Relaxed structures from a DFT study of Cu on Ti's site in TiO2 (P42/mnm)

They can include metastable forms and reference structures, such as a clean host or a free molecule. Learned potentials proposed many of the starting structures, and made any amorphous part.

A periodic cell (CuO96Ti47, charge -3), relaxed in HSE06:
144
Lattice="0 9.1924 8.8595 9.1924 0 -8.8595 0 9.1924 -8.8595" pbc="T T T"
O 7.784 7.783 -14.753
O 8.31 5.499 -13.294
Ti 6.908 6.923 -13.312
O 5.498 8.308 -13.294
O 8.29 10.097 -13.253
Ti 6.886 11.474 -13.252
Ti 9.136 4.546 -11.814
O 7.783 7.785 -11.805
Ti 4.539 9.143 -11.813
O 6 10.607 -11.803
O 7.782 12.387 -11.802
Ti 6.892 11.511 -10.357
O 8.298 5.489 -10.33
Ti 6.872 6.863 -10.342
O 5.49 8.3 -10.329
O 3.701 10.075 -10.342
O 8.286 10.095 -10.315
O 5.494 12.897 -10.341
O 8.313 14.687 -10.343
Cu 9.19 0 -8.859
O 7.794 3.18 -8.859
O 6.007 6.008 -8.859
O 3.185 7.788 -8.859
O 7.787 7.788 -8.859
Ti 4.647 9.221 -8.859
Ti 9.096 9.204 -8.859
O 5.983 10.601 -8.859
O 1.462 10.653 -8.859
O 7.786 12.403 -8.859
Ti 9.188 13.759 -8.859
Ti 6.953 2.249 -7.403
O 5.48 3.709 -7.373
O 3.712 5.475 -7.374
O 8.298 5.489 -7.389
Ti 2.26 6.942 -7.401
Ti 6.871 6.863 -7.379
O 5.49 8.3 -7.389
O 3.701 10.075 -7.377
O 8.286 10.095 -7.404
Ti 2.278 11.463 -7.421
Ti 6.893 11.511 -7.362
O 5.494 12.897 -7.378
O 8.313 14.687 -7.376
Ti 6.92 16.106 -7.426
O 8.223 0.97 -7.2
O 0.973 8.22 -7.208
Ti 4.629 4.565 -5.952
Ti 0.032 9.202 -5.974
O 5.955 1.423 -5.873
O 3.19 3.187 -5.904
O 7.77 3.238 -5.876
Ti 9.136 4.547 -5.904
O 1.425 5.954 -5.876
O 6.004 6.001 -5.909
O 3.239 7.768 -5.879
O 7.783 7.785 -5.913
Ti 4.539 9.142 -5.905
O 1.414 10.605 -5.898
O 6.001 10.607 -5.916
O 3.2 12.392 -5.886
O 7.782 12.387 -5.916
Ti 4.643 13.812 -5.916
O 5.996 15.188 -5.886
O 8.29 10.097 -4.466
Ti 2.339 11.544 -4.468
Ti 6.887 11.473 -4.467
Ti 2.343 16.019 -4.468
Ti 2.34 2.352 -4.39
O 5.493 3.703 -4.424
O 3.702 5.493 -4.42
O 8.31 5.499 -4.424
Ti 2.342 6.827 -4.39
Ti 6.909 6.924 -4.409
O 0.897 8.298 -4.394
O 5.498 8.308 -4.425
O 3.696 10.077 -4.436
O 0.887 12.89 -4.435
O 5.493 12.895 -4.435
O 3.702 14.685 -4.439
O 3.2 3.2 -2.973
O 5.996 5.995 -2.973
O 7.784 7.783 -2.965
Ti 0.013 9.176 -3.019
Ti 4.633 9.239 -2.956
O 5.955 10.615 -2.986
O 3.19 12.38 -2.955
O 7.77 12.431 -2.983
Ti 0.039 13.838 -2.957
O 1.425 15.147 -2.983
O 6.004 15.194 -2.95
O 3.239 16.96 -2.98
Ti 4.644 4.621 -2.944
O 1.413 6.002 -2.943
O 3.194 7.784 -2.943
O 1.403 10.598 -2.934
Ti 4.629 13.756 -2.908
O 8.223 10.162 -1.659
O 0.973 17.412 -1.652
O 0.885 3.703 -1.481
O 3.707 5.491 -1.478
Ti 2.254 6.954 -1.496
O 0.896 8.293 -1.467
O 5.492 8.311 -1.482
O 3.701 10.084 -1.471
Ti 2.26 11.448 -1.496
Ti 6.953 11.44 -1.456
O 0.891 12.893 -1.47
O 5.48 12.901 -1.486
O 3.712 14.668 -1.485
Ti 2.261 16.134 -1.458
Ti 2.278 2.27 -1.438
Ti 6.92 6.914 -1.434
O 3.211 3.212 0
Ti 0.042 4.629 0
Ti 4.541 4.635 0
O 1.403 5.991 0
O 5.985 5.986 0
O 7.734 7.732 0
O 3.202 7.793 0
Ti 4.582 9.171 0
O 1.406 10.598 0
O 6.009 10.591 0
O 3.19 12.385 0
Ti 4.506 13.754 0
O 1.404 15.197 0
O 0.885 3.703 1.481
O 3.707 5.491 1.479
Ti 2.254 6.953 1.497
O 0.896 8.293 1.468
O 5.493 8.311 1.482
O 3.701 10.084 1.472
Ti 2.26 11.448 1.497
O 0.891 12.893 1.47
O 1.413 6.002 2.944
O 3.194 7.784 2.944
O 1.403 10.598 2.935
Ti 0.014 9.176 3.02
Ti 4.633 9.239 2.957
Ti 0.039 13.838 2.958
O 0.897 8.298 4.395
O 3.696 10.078 4.436
O 0.887 12.89 4.436
O 1.414 10.605 5.899
Ti 0.032 9.201 5.974

A periodic cell (CuO96Ti47, charge -2, net moment 1 μB), relaxed in HSE06:
144
Lattice="0 9.1924 8.8595 9.1924 0 -8.8595 0 9.1924 -8.8595" pbc="T T T"
O 7.776 7.779 -14.766
O 8.305 5.493 -13.296
O 5.488 8.3 -13.288
O 8.296 10.089 -13.266
Ti 6.946 11.546 -13.275
Ti 9.163 9.219 -11.866
Ti 9.163 4.572 -11.809
O 7.787 7.788 -11.8
Ti 4.604 9.22 -11.817
O 5.996 10.595 -11.808
O 7.782 12.382 -11.811
Ti 6.935 6.931 -10.352
O 8.302 5.491 -10.332
O 5.489 8.3 -10.333
O 3.708 10.083 -10.34
O 8.298 10.089 -10.328
Ti 6.837 11.516 -10.339
O 5.492 12.886 -10.343
O 8.297 14.673 -10.339
O 7.796 3.182 -8.864
Ti 4.659 4.661 -8.859
O 6.003 6.001 -8.86
O 3.187 7.792 -8.856
O 7.787 7.786 -8.859
Cu 0.003 9.192 -8.859
Ti 4.597 9.162 -8.859
O 5.991 10.597 -8.861
O 1.477 10.666 -8.86
O 7.785 12.391 -8.863
Ti 9.147 13.721 -8.857
O 7.716 16.906 -8.86
O 8.3 0.895 -7.35
Ti 6.998 2.199 -7.393
O 5.492 3.706 -7.382
O 3.714 5.481 -7.38
O 8.302 5.487 -7.385
Ti 2.271 6.854 -7.401
Ti 6.941 6.93 -7.367
O 5.491 8.299 -7.389
O 3.704 10.077 -7.375
O 8.291 10.092 -7.397
Ti 6.872 11.443 -7.354
Ti 2.294 11.473 -7.414
O 5.483 12.892 -7.372
O 8.301 14.673 -7.376
Ti 6.91 16.097 -7.409
O 0.959 8.23 -7.256
Ti 0.041 9.102 -5.957
O 6.002 1.394 -5.907
O 3.193 3.188 -5.913
O 7.797 3.189 -5.9
Ti 4.645 4.542 -5.947
O 1.422 5.96 -5.891
O 6.005 6.001 -5.907
O 3.227 7.768 -5.884
O 7.788 7.787 -5.92
Ti 4.549 9.153 -5.902
O 1.41 10.605 -5.9
O 6 10.598 -5.911
O 3.197 12.393 -5.884
O 7.782 12.381 -5.91
Ti 4.573 13.742 -5.92
O 5.989 15.185 -5.884
Ti 6.839 16.044 -4.456
O 3.708 0.892 -4.432
O 5.499 3.693 -4.439
O 3.702 5.486 -4.424
O 8.302 5.486 -4.432
Ti 6.842 6.849 -4.404
Ti 2.359 6.868 -4.404
O 0.893 8.293 -4.415
O 5.494 8.303 -4.423
O 3.696 10.076 -4.435
O 8.294 10.086 -4.443
Ti 2.267 11.467 -4.445
Ti 6.873 11.56 -4.445
O 0.894 12.898 -4.428
O 5.489 12.893 -4.434
O 3.694 14.691 -4.42
Ti 2.368 16.119 -4.44
O 3.201 3.197 -2.975
O 5.993 5.988 -2.976
O 3.186 7.781 -2.95
O 7.781 7.775 -2.954
Ti 4.64 9.235 -2.954
O 5.964 10.612 -2.97
O 7.772 12.419 -2.975
O 1.396 15.193 -2.953
O 6.003 15.196 -2.953
O 3.191 16.987 -2.959
Ti 4.54 4.58 -2.948
O 1.404 6 -2.949
Ti 9.113 9.217 -2.903
O 1.406 10.6 -2.95
O 3.19 12.383 -2.948
Ti 0.045 13.848 -2.946
Ti 4.556 13.819 -2.908
O 8.235 10.148 -1.605
O 0.888 3.705 -1.484
O 3.704 5.481 -1.485
Ti 2.222 6.943 -1.499
O 0.899 8.294 -1.466
O 5.482 8.3 -1.483
O 3.702 10.085 -1.471
Ti 2.33 11.515 -1.48
O 0.893 12.898 -1.474
O 5.484 12.905 -1.482
O 3.709 14.681 -1.479
Ti 2.202 16.178 -1.465
O 0.899 17.488 -1.509
Ti 2.292 2.282 -1.446
Ti 6.906 6.901 -1.449
Ti 6.885 11.47 -1.45
O 3.212 3.211 -0.001
Ti 0.011 4.6 0.004
Ti 4.566 4.64 0.01
O 1.401 5.993 0.002
O 5.977 5.975 -0.001
O 3.196 7.787 0.001
Ti 4.557 9.15 0
Ti 0.004 9.281 -0.006
O 1.403 10.596 0
O 6.014 10.59 -0.003
O 3.185 12.375 0
O 1.403 15.203 0.002
O 0.893 3.707 1.479
O 3.701 5.487 1.481
Ti 2.246 6.931 1.485
O 0.901 8.295 1.472
O 5.482 8.296 1.477
O 3.708 10.085 1.473
Ti 2.331 11.519 1.48
O 0.892 12.892 1.47
O 1.403 5.997 2.948
O 1.407 10.599 2.949
Ti 0.024 4.613 2.96
O 3.189 7.782 2.951
Ti 0.02 9.175 3.018
Ti 4.655 9.247 2.95
Ti 0.022 13.822 2.957
O 0.895 8.297 4.406
Ti 2.261 11.471 4.445
O 0.886 12.886 4.434
O 1.415 10.601 5.9

A periodic cell (CuO96Ti47, charge -1, net moment 2 μB), relaxed in HSE06:
144
Lattice="0 9.1924 8.8595 9.1924 0 -8.8595 0 9.1924 -8.8595" pbc="T T T"
O 7.786 7.786 -14.761
Ti 9.149 9.139 -14.794
O 5.489 8.301 -13.288
O 8.302 10.083 -13.283
Ti 9.187 9.235 -11.854
Ti 9.179 4.538 -11.821
O 7.789 7.786 -11.805
Ti 4.599 9.155 -11.82
O 6.001 10.599 -11.809
O 7.785 12.385 -11.812
Ti 6.904 11.418 -10.357
O 8.299 5.49 -10.332
Ti 6.944 6.951 -10.341
O 5.489 8.301 -10.337
O 3.704 10.082 -10.336
O 8.298 10.09 -10.339
O 5.488 12.901 -10.334
O 8.303 14.682 -10.334
O 7.787 3.192 -8.859
Ti 9.155 4.62 -8.863
O 6.001 6.004 -8.854
O 3.186 7.791 -8.86
O 7.788 7.79 -8.862
Ti 4.583 9.231 -8.871
O 5.998 10.592 -8.863
O 7.791 12.386 -8.856
Ti 4.66 13.753 -8.854
Ti 9.136 13.779 -8.863
O 6.008 15.2 -8.855
Ti 4.632 4.61 -8.84
Ti 6.965 2.273 -7.4
O 5.483 3.709 -7.381
O 3.705 5.488 -7.38
O 8.301 5.489 -7.385
Ti 2.289 6.949 -7.411
Ti 6.854 6.89 -7.376
O 5.489 8.299 -7.382
O 3.702 10.08 -7.381
O 8.298 10.087 -7.385
Ti 2.22 11.44 -7.388
Ti 6.969 11.455 -7.374
O 5.485 12.896 -7.386
O 8.303 14.68 -7.381
Ti 6.857 16.086 -7.388
O 8.289 0.911 -7.349
O 0.912 8.288 -7.347
O 5.997 1.405 -5.903
O 3.191 3.193 -5.906
O 7.786 3.197 -5.902
Ti 4.547 4.564 -5.928
O 1.404 5.996 -5.902
O 6.004 6.005 -5.907
O 3.197 7.787 -5.9
O 7.789 7.787 -5.911
Ti 9.155 9.143 -5.862
Ti 4.626 9.21 -5.913
O 1.408 10.599 -5.9
O 6 10.593 -5.91
O 3.192 12.384 -5.903
O 7.783 12.376 -5.909
Ti 4.534 13.718 -5.9
O 6.007 15.199 -5.905
O 3.705 0.895 -4.43
Ti 2.313 2.268 -4.4
Ti 6.886 2.382 -4.425
O 0.892 3.706 -4.428
O 5.492 3.702 -4.432
O 3.7 5.493 -4.428
O 8.3 5.489 -4.429
Ti 6.893 6.831 -4.415
Ti 2.329 6.929 -4.43
O 0.895 8.298 -4.427
O 5.488 8.301 -4.427
O 3.703 10.086 -4.431
O 8.3 10.08 -4.434
Ti 2.306 11.441 -4.411
Ti 6.875 11.555 -4.443
O 0.893 12.897 -4.429
O 5.492 12.891 -4.436
O 3.703 14.681 -4.429
O 8.298 14.68 -4.431
Ti 6.876 16.027 -4.44
O 3.191 3.189 -2.955
O 6 5.999 -2.962
O 3.192 7.788 -2.954
O 7.785 7.785 -2.956
Ti 4.626 9.165 -2.957
O 1.407 10.595 -2.956
O 5.992 10.599 -2.954
O 3.19 12.383 -2.951
O 7.786 12.391 -2.963
Ti 0.043 13.786 -2.954
O 1.402 15.188 -2.956
O 6.001 15.195 -2.956
O 3.195 16.983 -2.963
Ti 4.591 4.641 -2.932
O 1.405 6.003 -2.949
Ti 9.168 9.262 -2.903
Ti 4.566 13.855 -2.92
O 0.888 3.702 -1.481
O 3.704 5.489 -1.481
Ti 2.248 6.847 -1.498
Ti 6.962 6.964 -1.459
O 0.899 8.294 -1.467
O 5.49 8.303 -1.479
O 3.703 10.084 -1.471
O 8.28 10.105 -1.51
Ti 2.347 11.54 -1.453
Ti 6.834 11.457 -1.463
O 0.893 12.898 -1.476
O 5.489 12.898 -1.477
O 3.707 14.684 -1.482
Ti 2.212 16.114 -1.465
O 0.903 17.48 -1.513
Ti 2.314 2.333 -1.444
Cu 0.002 0.002 0
O 1.405 1.407 0
O 3.184 3.185 -0.004
O 1.405 5.992 -0.003
O 3.199 7.786 0.006
O 7.788 7.79 0
Ti 0.069 9.156 0.009
Ti 4.527 9.177 -0.004
O 1.405 10.598 0.003
O 6.004 10.601 0.001
O 3.189 12.384 -0.005
O 1.404 15.203 0
O 0.886 3.699 1.481
O 3.701 5.488 1.477
Ti 2.352 6.87 1.481
O 0.895 8.296 1.47
O 5.491 8.303 1.481
O 3.704 10.084 1.476
Ti 2.243 11.474 1.501
O 0.893 12.896 1.478
Ti 0.043 4.612 2.948
O 1.405 5.995 2.95
O 3.189 7.779 2.95
Ti 4.661 9.248 2.946
O 1.408 10.6 2.95
Ti 0.06 13.845 2.949
Ti 2.308 6.95 4.417
O 0.898 8.293 4.418
O 1.405 10.599 5.895

A periodic cell (CuO96Ti47, charge +1, net moment 4 μB), relaxed in HSE06:
144
Lattice="0 9.1924 8.8595 9.1924 0 -8.8595 0 9.1924 -8.8595" pbc="T T T"
Cu 9.188 9.19 -17.675
Ti 9.145 9.149 -14.782
O 7.789 7.787 -14.746
O 8.3 10.088 -13.285
Ti 9.147 4.537 -11.817
O 7.779 7.782 -11.811
Ti 4.538 9.149 -11.827
O 6.002 10.605 -11.809
O 7.785 12.39 -11.804
Ti 9.15 13.761 -11.827
Ti 6.898 6.946 -10.38
Ti 6.883 11.48 -10.366
O 8.298 5.488 -10.334
O 5.488 8.298 -10.335
O 3.705 10.089 -10.331
O 8.297 10.09 -10.343
O 5.484 12.9 -10.336
O 8.3 14.684 -10.332
Ti 9.189 9.19 -8.955
O 7.785 3.183 -8.864
O 3.181 7.787 -8.865
O 7.787 7.789 -8.862
Ti 4.625 9.256 -8.871
O 5.998 10.604 -8.862
O 3.183 12.378 -8.852
O 7.786 12.391 -8.856
Ti 9.183 13.827 -8.868
O 6.011 15.208 -8.852
Ti 4.608 4.61 -8.763
O 5.994 5.997 -8.848
Ti 6.984 2.278 -7.413
O 5.481 3.71 -7.37
O 3.708 5.482 -7.368
O 8.299 5.494 -7.387
Ti 6.904 6.869 -7.426
Ti 2.273 6.985 -7.414
O 5.491 8.301 -7.382
O 3.699 10.077 -7.38
O 8.294 10.09 -7.407
Ti 2.224 11.412 -7.406
Ti 6.931 11.548 -7.394
O 5.485 12.897 -7.388
O 8.305 14.682 -7.378
Ti 6.839 16.044 -7.406
O 8.286 0.908 -7.334
O 0.906 8.288 -7.335
Ti 4.562 13.757 -5.962
O 5.993 1.406 -5.893
O 3.191 3.188 -5.879
O 7.783 3.197 -5.9
Ti 4.573 4.576 -5.893
O 1.405 5.994 -5.892
O 6.012 6.008 -5.884
O 3.198 7.783 -5.899
O 7.794 7.791 -5.908
Ti 4.601 9.145 -5.93
O 1.41 10.6 -5.896
O 5.999 10.602 -5.9
O 3.198 12.388 -5.899
O 7.78 12.383 -5.909
O 6 15.191 -5.908
Ti 2.349 2.319 -4.453
Ti 6.917 6.88 -4.494
O 8.295 10.092 -4.472
Ti 6.83 11.446 -4.453
Ti 2.352 11.466 -4.462
Ti 6.933 16.066 -4.452
Ti 6.841 2.273 -4.449
O 5.489 3.706 -4.421
O 3.705 5.489 -4.422
O 8.301 5.505 -4.419
Ti 2.268 6.843 -4.448
O 0.895 8.301 -4.424
O 5.503 8.303 -4.422
O 3.706 10.089 -4.424
O 0.889 12.904 -4.427
O 5.49 12.896 -4.427
O 3.702 14.684 -4.428
O 8.291 14.673 -4.423
O 5.475 17.488 -4.426
O 3.164 3.167 -2.955
Ti 4.681 4.683 -2.956
O 6.01 6.013 -2.955
Ti 4.575 9.142 -2.958
Ti 0.058 9.252 -3.016
O 3.199 12.395 -2.951
Ti 4.629 13.824 -3.022
O 1.412 6.003 -2.95
O 3.197 7.786 -2.945
O 7.839 7.84 -2.893
O 1.407 10.602 -2.95
O 6.019 10.593 -2.942
O 7.795 12.368 -2.931
O 1.399 15.213 -2.941
O 5.992 15.187 -2.946
O 3.175 16.989 -2.931
Ti 2.293 2.317 -1.51
O 0.893 3.707 -1.473
O 3.705 5.487 -1.477
Ti 2.287 6.883 -1.505
O 0.896 8.299 -1.484
O 5.489 8.304 -1.476
O 3.711 10.093 -1.475
O 8.289 10.093 -1.453
Ti 2.324 11.574 -1.499
Ti 6.759 11.616 -1.476
O 0.901 12.905 -1.476
O 5.473 12.91 -1.477
O 3.715 14.667 -1.477
Ti 2.423 15.955 -1.476
O 0.898 17.484 -1.454
Ti 6.932 6.961 -1.449
O 1.388 1.389 0.003
Ti 4.54 4.54 -0.036
Ti 0.024 4.665 -0.017
O 1.409 6 -0.002
O 3.196 7.788 0.004
O 7.796 7.801 -0.007
Ti 4.58 9.242 -0.017
O 1.401 10.598 0
O 6.007 10.6 -0.003
O 3.19 12.388 0.002
O 1.404 15.203 -0.003
Ti 2.257 11.439 1.438
O 0.886 3.698 1.482
O 3.703 5.486 1.472
Ti 2.355 6.934 1.466
O 0.896 8.296 1.451
O 5.49 8.304 1.486
O 3.701 10.09 1.474
O 0.895 12.896 1.48
Ti 0.005 9.199 2.811
Ti 0.018 4.542 2.946
Ti 4.63 9.167 2.946
O 1.399 10.591 2.942
Ti 0.026 13.769 2.938
O 1.409 6 2.959
O 3.189 7.781 2.95
Ti 2.253 6.833 4.407
O 0.899 8.296 4.389
O 3.683 10.078 4.439
O 0.883 12.878 4.435
Ti 0.006 9.2 5.694
O 1.355 10.549 5.975

A periodic cell (CuO96Ti47, charge +2, net moment 5 μB), relaxed in HSE06:
144
Lattice="0 9.1924 8.8595 9.1924 0 -8.8595 0 9.1924 -8.8595" pbc="T T T"
O 7.824 7.791 -14.767
Ti 9.053 9.275 -14.667
O 8.297 5.486 -13.285
Ti 6.973 6.858 -13.302
O 8.279 10.105 -13.25
O 7.781 7.78 -11.809
Ti 4.563 9.128 -11.835
O 5.994 10.611 -11.805
O 7.779 12.394 -11.8
Ti 9.166 13.747 -11.829
Ti 6.912 6.956 -10.371
Ti 6.872 11.497 -10.376
O 8.3 5.489 -10.333
O 5.49 8.295 -10.334
O 3.703 10.087 -10.326
O 8.301 10.088 -10.333
O 5.479 12.906 -10.335
O 8.301 14.686 -10.331
O 7.787 3.181 -8.869
O 3.186 7.782 -8.851
O 7.787 7.789 -8.86
Ti 9.17 9.193 -8.903
Ti 4.605 9.257 -8.872
O 6 10.605 -8.856
O 3.182 12.377 -8.853
O 7.786 12.39 -8.853
Ti 4.554 13.708 -8.877
Ti 9.178 13.848 -8.865
O 7.807 16.991 -8.861
Cu 9.171 0.012 -8.832
Ti 4.697 4.565 -8.802
O 5.995 5.985 -8.848
O 1.389 10.569 -8.847
Ti 6.975 2.276 -7.425
O 5.493 3.698 -7.371
O 3.727 5.466 -7.373
O 8.298 5.491 -7.386
Ti 2.445 6.812 -7.399
Ti 6.893 6.874 -7.396
O 0.903 8.285 -7.377
O 5.492 8.294 -7.377
O 3.708 10.082 -7.381
O 8.296 10.089 -7.403
Ti 2.212 11.433 -7.395
Ti 6.93 11.537 -7.418
O 5.483 12.897 -7.386
O 8.303 14.676 -7.38
Ti 6.824 16.062 -7.395
O 8.285 0.905 -7.34
Ti 4.57 13.764 -5.951
O 5.992 1.408 -5.889
O 3.2 3.186 -5.877
O 7.78 3.194 -5.896
O 1.399 6.018 -5.917
O 6.016 6.001 -5.885
O 3.175 7.793 -5.92
O 7.792 7.787 -5.907
Ti 4.626 9.18 -5.936
O 1.399 10.559 -5.919
O 5.997 10.601 -5.9
O 3.189 12.382 -5.899
O 7.782 12.384 -5.909
O 6.003 15.197 -5.905
Ti 4.575 4.551 -5.847
Ti 6.801 2.304 -4.451
Ti 2.21 6.915 -4.461
Ti 6.927 6.875 -4.483
O 8.295 10.092 -4.472
Ti 6.836 11.469 -4.455
Ti 2.356 2.301 -4.439
O 5.482 3.711 -4.411
O 3.706 5.49 -4.433
O 8.301 5.504 -4.415
O 0.878 8.315 -4.417
O 5.498 8.298 -4.426
O 3.705 10.088 -4.426
Ti 2.384 11.468 -4.439
O 0.885 12.894 -4.428
O 5.488 12.9 -4.429
O 3.701 14.686 -4.432
O 5.483 17.494 -4.427
Ti 9.187 9.199 -3.161
O 3.162 3.167 -2.95
Ti 0.004 4.538 -2.953
O 1.406 6.008 -2.955
O 6.003 6.016 -2.95
O 3.189 7.789 -2.952
Ti 4.584 9.119 -2.96
O 3.198 12.387 -2.962
Ti 4.625 13.858 -3.023
O 5.998 15.187 -2.954
Ti 4.639 4.727 -2.939
O 7.837 7.84 -2.894
Ti 0.098 9.252 -2.918
O 1.406 10.599 -2.948
O 6.023 10.594 -2.944
O 7.797 12.368 -2.935
O 1.4 15.214 -2.938
O 3.176 16.987 -2.927
Ti 2.306 2.301 -1.506
O 0.894 3.706 -1.473
O 3.699 5.493 -1.472
Ti 2.296 6.873 -1.495
O 0.895 8.304 -1.474
O 5.488 8.302 -1.476
O 3.712 10.093 -1.475
O 8.284 10.099 -1.464
Ti 2.327 11.583 -1.473
Ti 6.781 11.598 -1.5
O 0.906 12.907 -1.476
O 5.475 12.906 -1.483
O 3.718 14.665 -1.476
Ti 2.423 15.96 -1.479
O 0.895 17.489 -1.455
Ti 6.933 6.945 -1.437
Ti 0.002 4.668 -0.019
O 1.409 6.002 -0.003
O 6.013 6.019 0.007
O 3.193 7.786 0.001
Ti 4.572 9.252 -0.027
O 1.405 10.603 0.001
O 6.012 10.598 -0.009
O 3.198 12.386 0.004
O 1.406 15.207 0.01
Ti 2.261 11.446 1.443
O 0.886 3.694 1.486
O 3.704 5.485 1.476
Ti 2.36 6.917 1.463
O 0.893 8.3 1.456
O 5.492 8.303 1.489
O 3.703 10.09 1.475
O 0.902 12.898 1.484
Ti 0.023 9.202 2.834
Ti 0.008 4.538 2.947
Ti 4.619 9.161 2.943
O 1.399 10.59 2.945
Ti 0.01 13.749 2.929
O 1.408 6 2.96
O 3.187 7.781 2.953
Ti 2.243 6.837 4.402
O 0.896 8.297 4.388
O 3.682 10.077 4.442
O 0.89 12.884 4.432
O 1.356 10.549 5.973

A periodic cell (CuO96Ti47, charge +1, net moment 4 μB), relaxed in HSE06:
144
Lattice="0 9.1924 8.8595 9.1924 0 -8.8595 0 9.1924 -8.8595" pbc="T T T"
O 7.823 7.793 -14.781
Ti 9.055 9.298 -14.681
O 8.304 5.494 -13.299
Ti 6.965 6.862 -13.312
O 5.494 8.302 -13.29
O 8.281 10.106 -13.258
Ti 9.162 4.517 -11.816
O 7.789 7.785 -11.813
Ti 4.61 9.149 -11.817
O 5.995 10.606 -11.807
O 7.781 12.392 -11.81
Ti 6.935 6.961 -10.353
O 8.301 5.488 -10.34
O 5.491 8.291 -10.345
O 3.707 10.082 -10.336
O 8.301 10.089 -10.333
Ti 6.861 11.459 -10.35
O 5.484 12.905 -10.338
O 8.303 14.679 -10.338
O 7.787 3.189 -8.863
Ti 9.158 4.647 -8.861
O 6.005 5.985 -8.859
O 3.19 7.78 -8.864
O 7.788 7.789 -8.867
Ti 4.565 9.249 -8.868
Ti 9.171 9.196 -8.866
O 1.403 10.574 -8.857
O 5.999 10.599 -8.869
O 7.787 12.387 -8.859
Ti 4.634 13.728 -8.865
Ti 9.142 13.825 -8.861
O 7.81 16.982 -8.87
O 8.282 0.912 -7.352
Ti 6.98 2.31 -7.394
O 5.5 3.689 -7.373
O 3.73 5.462 -7.388
O 8.303 5.488 -7.389
Ti 2.453 6.787 -7.399
Ti 6.827 6.847 -7.397
O 0.897 8.292 -7.402
O 5.489 8.289 -7.384
O 3.707 10.083 -7.391
O 8.296 10.084 -7.395
Ti 2.22 11.432 -7.406
Ti 6.927 11.529 -7.384
O 5.481 12.901 -7.391
O 8.303 14.678 -7.392
Ti 6.841 16.06 -7.391
Ti 9.163 9.123 -5.967
O 5.998 1.407 -5.892
O 3.201 3.184 -5.899
O 7.782 3.193 -5.896
Ti 4.529 4.537 -5.869
O 1.401 6.016 -5.93
O 6.014 5.996 -5.902
O 3.176 7.793 -5.93
O 7.793 7.788 -5.908
Ti 4.637 9.174 -5.918
O 1.397 10.558 -5.932
O 5.993 10.605 -5.917
O 3.184 12.387 -5.905
O 7.78 12.391 -5.923
Ti 4.497 13.799 -5.923
O 6.008 15.207 -5.913
Ti 2.21 6.945 -4.452
O 8.28 10.106 -4.47
Ti 2.342 2.241 -4.414
Ti 6.848 2.375 -4.435
O 5.482 3.711 -4.421
O 3.701 5.487 -4.441
O 8.302 5.493 -4.427
Ti 6.935 6.833 -4.449
O 0.877 8.313 -4.426
O 5.492 8.299 -4.438
O 3.701 10.083 -4.441
Ti 2.375 11.466 -4.423
Ti 6.803 11.522 -4.44
O 0.894 12.893 -4.431
O 5.482 12.903 -4.447
O 3.707 14.685 -4.429
O 3.175 3.182 -2.957
O 1.406 6.012 -2.963
O 5.998 6.011 -2.963
O 3.187 7.79 -2.969
Ti 4.57 9.107 -2.96
Ti 9.087 9.329 -3.048
O 1.406 10.594 -2.959
O 6.001 10.604 -2.973
O 3.198 12.373 -2.967
O 7.786 12.388 -2.974
Ti 0.004 13.742 -2.952
Ti 4.659 13.856 -2.999
O 6.009 15.185 -2.967
Ti 4.604 4.709 -2.945
O 7.827 7.797 -2.939
Ti 0.083 9.233 -2.905
O 1.402 15.21 -2.94
O 3.178 16.985 -2.938
Ti 2.312 2.348 -1.485
O 0.889 3.698 -1.487
O 3.699 5.495 -1.48
Ti 2.264 6.827 -1.484
Ti 6.945 6.973 -1.456
O 0.894 8.303 -1.474
O 5.494 8.303 -1.487
O 3.706 10.083 -1.48
O 8.281 10.103 -1.516
Ti 6.891 11.411 -1.477
Ti 2.337 11.557 -1.467
O 0.904 12.897 -1.485
O 5.504 12.885 -1.495
O 3.731 14.655 -1.48
Ti 2.409 15.934 -1.471
O 0.901 17.488 -1.467
O 3.183 3.187 -0.008
O 1.406 6.002 -0.01
O 6.008 6.012 -0.003
O 3.192 7.787 0
Ti 4.558 9.238 -0.01
Cu 9.156 9.228 -0.004
O 1.405 10.599 -0.002
O 6.004 10.599 -0.006
O 3.208 12.38 -0.01
Ti 4.718 13.664 -0.004
O 1.413 15.196 -0.004
O 0.891 3.7 1.478
O 3.699 5.494 1.471
Ti 2.372 6.937 1.473
O 0.89 8.3 1.465
O 5.495 8.304 1.479
O 3.706 10.085 1.471
Ti 2.232 11.438 1.479
O 0.902 12.894 1.476
Ti 0.085 4.612 2.949
Ti 4.674 9.21 2.945
O 1.406 10.594 2.944
Ti 0.039 13.759 2.946
O 1.403 6.006 2.962
O 3.183 7.788 2.953
Ti 2.232 6.969 4.442
O 0.88 8.316 4.417
O 3.699 10.081 4.432
O 0.89 12.89 4.421
O 1.399 10.562 5.915
